Computed values

1. amorphous In83W17 oxide: r2SCAN+rVV10 (remark: a learned potential made the glass) harmonic heat capacity (100 K) 0.160 J/(g K), harmonic heat capacity (150 K) 0.229 J/(g K), harmonic heat capacity (200 K) 0.280 J/(g K), harmonic heat capacity (250 K) 0.318 J/(g K), harmonic heat capacity (300 K) 0.346 J/(g K), harmonic heat capacity (400 K) 0.381 J/(g K)
2. glassy Al₁₆.₉B₁₆.₅Si₁₀O₃₀N₂₆.₆: r2SCAN+rVV10 (remark: a learned potential made the glass) harmonic heat capacity (100 K) 0.225 J/(g K), harmonic heat capacity (150 K) 0.391 J/(g K), harmonic heat capacity (200 K) 0.543 J/(g K), harmonic heat capacity (250 K) 0.675 J/(g K), harmonic heat capacity (300 K) 0.788 J/(g K), harmonic heat capacity (400 K) 0.958 J/(g K)
3. glassy In₁₇.₄Ge₈.₃Sn₇.₂Zn₄.₉O₆₂.₁: r2SCAN+rVV10 (remark: a learned potential made the glass) harmonic heat capacity (100 K) 0.175 J/(g K), harmonic heat capacity (150 K) 0.255 J/(g K), harmonic heat capacity (200 K) 0.318 J/(g K), harmonic heat capacity (250 K) 0.364 J/(g K), harmonic heat capacity (300 K) 0.398 J/(g K), harmonic heat capacity (400 K) 0.442 J/(g K)
4. glassy GeTeS (atomic ratio Ge:Te:S = 25:27:48): r2SCAN+rVV10 (remark: a learned potential made the glass) harmonic heat capacity (500 K) 0.354 J/(g K), harmonic heat capacity (600 K) 0.358 J/(g K)
5. amorphous Fe80B15Zr5: r²SCAN (remark: a learned potential made the glass) harmonic heat capacity (100 K) 0.230 J/(g K), harmonic heat capacity (150 K) 0.323 J/(g K), harmonic heat capacity (200 K) 0.377 J/(g K), harmonic heat capacity (250 K) 0.410 J/(g K), harmonic heat capacity (300 K) 0.432 J/(g K), harmonic heat capacity (400 K) 0.456 J/(g K)
6. melt-quenched amorphous CoFeScB (atomic ratio Co:Fe:Sc:B = 45:28:5:22): r²SCAN (remark: a learned potential made the glass) harmonic heat capacity (100 K) 0.231 J/(g K), harmonic heat capacity (150 K) 0.331 J/(g K), harmonic heat capacity (200 K) 0.392 J/(g K), harmonic heat capacity (250 K) 0.430 J/(g K), harmonic heat capacity (300 K) 0.456 J/(g K), harmonic heat capacity (400 K) 0.486 J/(g K)
7. amorphous Si50Na35K15 oxide: r2SCAN+rVV10 (remark: a learned potential made the glass; the cells have voids) harmonic heat capacity (100 K) 0.370 J/(g K), harmonic heat capacity (150 K) 0.526 J/(g K), harmonic heat capacity (200 K) 0.642 J/(g K), harmonic heat capacity (250 K) 0.733 J/(g K), harmonic heat capacity (300 K) 0.805 J/(g K), harmonic heat capacity (400 K) 0.911 J/(g K)
8. amorphous Fe57B20Nb13Co10: r²SCAN (remark: a learned potential made the glass) harmonic heat capacity (100 K) 0.219 J/(g K), harmonic heat capacity (150 K) 0.307 J/(g K), harmonic heat capacity (200 K) 0.359 J/(g K), harmonic heat capacity (250 K) 0.391 J/(g K), harmonic heat capacity (300 K) 0.412 J/(g K), harmonic heat capacity (400 K) 0.437 J/(g K)
9. melt-quenched amorphous FeCrB (atomic ratio Fe:Cr:B = 50:35:15): r²SCAN (remark: a learned potential made the glass) harmonic heat capacity (500 K) 0.495 J/(g K), harmonic heat capacity (600 K) 0.502 J/(g K)
10. melt-quenched amorphous FeCoB (atomic ratio Fe:Co:B = 50:36:14): r²SCAN (remark: a learned potential made the glass) harmonic heat capacity (500 K) 0.468 J/(g K), harmonic heat capacity (600 K) 0.475 J/(g K)
11. glassy AsSe (atomic ratio As:Se = 11:89): r2SCAN+rVV10 (remark: a learned potential made the glass) harmonic heat capacity (100 K) 0.229 J/(g K), harmonic heat capacity (150 K) 0.268 J/(g K), harmonic heat capacity (200 K) 0.287 J/(g K), harmonic heat capacity (250 K) 0.297 J/(g K), harmonic heat capacity (300 K) 0.303 J/(g K), harmonic heat capacity (400 K) 0.309 J/(g K)
12. glassy Hf₂₅.₃Y₅.₁Si₃.₈O₆₅.₈: r2SCAN+rVV10 (remark: a learned potential made the glass) harmonic heat capacity (100 K) 0.127 J/(g K), harmonic heat capacity (150 K) 0.189 J/(g K), harmonic heat capacity (200 K) 0.238 J/(g K), harmonic heat capacity (250 K) 0.275 J/(g K), harmonic heat capacity (300 K) 0.303 J/(g K), harmonic heat capacity (400 K) 0.339 J/(g K)
13. amorphous La31Ge27Ti27Ta15 oxide: r2SCAN+rVV10 (remark: a learned potential made the glass) harmonic heat capacity (500 K) 0.483 J/(g K), harmonic heat capacity (600 K) 0.500 J/(g K)
14. melt-quenched amorphous FeZrB (atomic ratio Fe:Zr:B = 66:16:18): r²SCAN (remark: a learned potential made the glass) harmonic heat capacity (100 K) 0.227 J/(g K), harmonic heat capacity (150 K) 0.310 J/(g K), harmonic heat capacity (200 K) 0.359 J/(g K), harmonic heat capacity (250 K) 0.389 J/(g K), harmonic heat capacity (300 K) 0.408 J/(g K), harmonic heat capacity (400 K) 0.431 J/(g K)
15. glassy GeSiTe (atomic ratio Ge:Si:Te = 27:20:53): r2SCAN+rVV10 (remark: a learned potential made the glass) harmonic heat capacity (500 K) 0.262 J/(g K), harmonic heat capacity (600 K) 0.264 J/(g K)
16. glassy Al₃₈.₈Sc₄.₃O₄₁.₆N₁₅.₄: r2SCAN+rVV10 (remark: a learned potential made the glass) harmonic heat capacity (500 K) 0.982 J/(g K), harmonic heat capacity (600 K) 1.03 J/(g K)